Ge2 La6 Zn1 in Immm by DFT-r2SCAN -> electrons per atom (filled shells, Ge 4s) 1.3, band centre from the Fermi level (filled shells, Ge 4s) -8.05 eV, electrons per atom (filled shells, Ge 4p) 2.9, band centre from the Fermi level (filled shells, Ge 4p) -2.00 eV
C15H13NO in Cc by r2SCAN+rVV10 -> electrons per atom (filled shells, C 2p) 2.8, band centre from the valence band top (filled shells, C 2p) -4.98 eV, electrons per atom (filled shells, H 1s) 0.7, band centre from the valence band top (filled shells, H 1s) -5.98 eV, electrons per atom (filled shells, O 2p) 4.7, band centre from the valence band top (filled shells, O 2p) -3.65 eV
Ir1 Li1 O8 S2 in C2/m by DFT-r2SCAN -> electrons per atom (filled shells, Ir 5d) 7.1, band centre from the valence band top (filled shells, Ir 5d) -2.12 eV, electrons per atom (filled shells, S 3p) 1.2, band centre from the valence band top (filled shells, S 3p) -8.11 eV, electrons per atom (filled shells, O 2p) 4.9, band centre from the valence band top (filled shells, O 2p) -4.97 eV
anhydrous lithium hydroxide in P4/nmm by r2SCAN+rVV10 -> electrons per atom (filled shells, O 2p) 5.3, band centre from the valence band top (filled shells, O 2p) -1.82 eV, electrons per atom (filled shells, H 1s) 0.3, band centre from the valence band top (filled shells, H 1s) -4.71 eV
Co1 Nb1 Rh1 Zn1 in F-43m by DFT-r2SCAN -> electrons per atom (filled shells, Zn 3d) 9.9, band centre from the Fermi level (filled shells, Zn 3d) -7.26 eV
B3 Mn2 in Cmcm by DFT-r2SCAN -> electrons per atom (filled shells, Mn 3d) 5.7, band centre from the Fermi level (filled shells, Mn 3d) -3.04 eV, electrons per atom (filled shells, B 2p) 2.7, band centre from the Fermi level (filled shells, B 2p) -5.73 eV
B3 Nb1 Ni1 in Cmcm by DFT-r2SCAN -> electrons per atom (filled shells, Nb 4d) 4.1, band centre from the Fermi level (filled shells, Nb 4d) -4.54 eV, electrons per atom (filled shells, Ni 3d) 8.7, band centre from the Fermi level (filled shells, Ni 3d) -2.71 eV, electrons per atom (filled shells, B 2p) 2.5, band centre from the Fermi level (filled shells, B 2p) -5.76 eV
Bi1 O5 Pb1 V1 in C2/m by DFT-r2SCAN -> electrons per atom (filled shells, Bi 6p) 1.3, band centre from the valence band top (filled shells, Bi 6p) -3.73 eV, electrons per atom (filled shells, V 3d) 3.0, band centre from the valence band top (filled shells, V 3d) -3.41 eV, electrons per atom (filled shells, O 2p) 4.9, band centre from the valence band top (filled shells, O 2p) -2.50 eV